[r²SCAN] CaSi2 [I41/amd]: length of lattice vector a = 4.265 Å, cell length c = 13.500 Å [measured: a = 4.283, c = 13.52 Å (α-ThSi2 type, high-pressure high-temperature synthesised form, X-ray diffraction)]
[GGA-PBEsol] layered hexagonal phase of GaN with an yttrium cation fraction of 8.33%, constrained to stay flat, in-plane lattice fixed to that of wurtzite (0001) at +2% biaxial strain, one Ga₄₄Y₄N₄₈ special quasirandom structure (remark: not checked against measurements): unit-cell dimension a = 3.300 Å, cell length c = 4.886 Å
[LDA] perovskite-phase CaTiO₃ with 2 yttrium substituted for titanium and 1 oxygen vacancy for every 8 formula units, lowest-energy configuration found, zero stress, space group P1, pseudocubic axes with a ≤ b ≤ c (remark: not checked against measurements): length of lattice vector a = 3.814 Å, b = 3.816 Å, unit-cell dimension c = 3.966 Å, V per formula unit = 57.72 Å^3, average cation–anion–cation bond angle between linked octahedra = 146.9 deg, maximum absolute deviation of the lattice angles α, β, γ from 90° = 0.5 deg
[r²SCAN] polar orthorhombic (Pca21) HfO₂ with La on 6.25% of the cation sites and compensating vacancies on 1.56% of the O sites, relaxed lattice parameters and positions (zero stress), one Hf₃₀La₂O₆₃ SQS, no configurational averaging (remark: not checked against measurements): unit-cell dimension a = 5.281 Å, lattice parameter b = 5.057 Å, cell length c = 5.106 Å
[r²SCAN] Zr₃Al [Pm3̄m]: length of lattice vector a = 4.3774 Å [measured: a = 4.372 Å (Cu3Au type)]
[r²SCAN+rVV10] perovskite (BaZrO₃)_8 containing 1 substitutional Ca at Ba positions, stress-free, space group Pm, pseudocubic axes a ≤ b ≤ c (remark: not checked against measurements): length of lattice vector a = 4.172 Å, b = 4.177 Å, unit-cell dimension c = 4.191 Å, V per formula unit = 73.04 Å^3, average cation–anion–cation bond angle between linked octahedra = 169.8 deg, maximum absolute deviation of the lattice angles α, β, γ from 90° = 0.1 deg
[GGA-PBEsol] polar orthorhombic (Pca21) HfO2, (011) film at -1% biaxial strain (remark: not checked against measurements): unit-cell dimension a = 5.176 Å, lattice parameter b = 5.019 Å, cell length c = 5.036 Å
[r²SCAN] wurtzite-phase Al₀.₈₃Sc₀.₁₇N in which 4.17% vacancies on the cation sublattice are compensated by 4.17% vacancies on the nitrogen sublattice, relaxed lattice parameters and positions (zero stress), one Al₃₈Sc₈N₄₆ SQS, no configurational averaging: unit-cell dimension a = 3.205 Å, cell length c = 4.966 Å
[LDA] wurtzite-phase Al₀.₇₅Sc₀.₂₅N in which 4.17% vacancies on the cation sublattice are compensated by 4.17% vacancies on the nitrogen sublattice, relaxed lattice parameters and positions (zero stress), one Al₃₄Sc₁₂N₄₆ SQS, no configurational averaging: unit-cell dimension a = 3.232 Å, cell length c = 4.862 Å
[r²SCAN] Mg+Ti co-substituted rocksalt AlN (cation-site fractions: 12.5% Mg, 12.5% Ti), relaxed lattice parameters and positions (zero stress), one Al₃₆Mg₆Ti₆N₄₈ SQS, no configurational averaging (remark: not checked against measurements): unit-cell dimension a = 4.103 Å
[r²SCAN] polar orthorhombic (Pca21) Hf0.5Zr0.5O2 with Ti on 9.38% of the cation sites, stress-free, one quasi-random Zr15Hf14Ti3O64 cell (remark: not checked against measurements): unit-cell dimension a = 5.279 Å, lattice parameter b = 5.022 Å, cell length c = 5.063 Å
[r²SCAN+rVV10] wurtzite Al₀.₆₇Sc₀.₃₃N with 8.33% Ca on the cation sublattice and 8.33% O on the anion sublattice, relaxed lattice parameters and positions (zero stress), one Al₂₈Sc₁₆Ca₄N₄₄O₄ SQS, no configurational averaging (remark: not checked against measurements): unit-cell dimension a = 3.314 Å, cell length c = 5.026 Å